PbSnSTe in P4/mmm | PET-MAD-S 1.6 (machine-learned potential) | K0: 46 GPa
Ni3Sn-type Ni3In, +4.5% (0001) biaxial strain, out-of-plane dimension fixed | DFT-HSE06 | magnetization M: 0.46 μ_B/atom
URh2Si2 in I4/mmm | rVV10 | magnetization M: 0.00 μ_B/atom
ordered Ba1.5Sr1.25Ca0.25Mg in C2/m | MACE-MPA-0 (machine-learned potential) | volume: 48.0 Å³/atom
VMn2 in Fd-3m | DFT-r2SCAN | density of states N(E) averaged over approximately EF ± 0.2 eV: 1.571 states/eV per atom | G_VRH: 88.05 GPa | Young's modulus E in the Hill approximation: 237.6 GPa | c11: 330.8 GPa | c12: 228.9 GPa | c44: 127.0 GPa
LiAcFeH6 in P3m1 | DD-r2SCANH | calculated minimum direct band gap: 2.502 eV
Ag3ReF7 in Cm | AM05 | magnetization M: 0.27 μ_B/atom
RbNaMnF5 in Pmmm | vdW-DF2 | magnetization M: 0.50 μ_B/atom
ordered In0.5Al0.5N in C2/m | DFT-r2SCAN | lattice constant a: 10.24 Å | unit-cell edge length b: 3.080 Å | c: 5.445 Å | crystallographic density Dx: 6.670 g cm⁻³ | average nearest-neighbor distance: 2.127 Å | conventional unit-cell parameter β: 100.0 °
Mo3AsP2 in R32, 67% unlike-species pairs, R32 ordering | DFT-PBEsol | volume: 14.7 Å³/atom
Pb5S2SeTe2 in I4mm, +3% biaxial strain in the (110) plane | r2SCANh | calculated minimum direct band gap: 1.373 eV
ordered InGaSn0.5Ge0.5Te3 in Amm2 | rMS-RPBEl (remark: doubtful: it includes the strain energy of another functional's geometry) | heat of formation: -0.18 eV/atom
CrBi4Te7 in C2/m | DFT (LDA) | density of states N(E) averaged over approximately EF ± 0.4 eV: 0.299 states/eV per atom | spin polarization ratio near the Fermi energy: 41.55 % | maximum local spin moment: 3.179 μ_B
Mn2IrRh2PtAl2 in P-4m2, 33% unlike-species pairs, P-4m2 ordering | DFT-r2SCAN | volume: 13.8 Å³/atom
Sc3TeS2 in P-3m1 | r2SCAN+rVV10 | density of states N(E) averaged over approximately EF ± 0.4 eV: 0.566 states/eV per atom
V6Ni3Pt in Amm2, at 4 GPa | DFT-PBEsol | density of states N(E) averaged over approximately EF ± 0.2 eV: 0.958 states/eV per atom